DFT results

crystal, space group, method, N(E) within ~0.4 eV of E_F [states/eV per atom]
Ta2V2HfCr7Mo4, "I-42m, no. 121", r2SCAN, 0.758